Simulation summary

Q: What does SevenNet-l3i5 (machine-learned potential) give for Fe1 Ir2 Rh1 in #119 (pressurized to 4 GPa)?
A: The frequency of the lowest Γ-point optical mode (negative values denote imaginary frequencies) is 91.89 1/cm.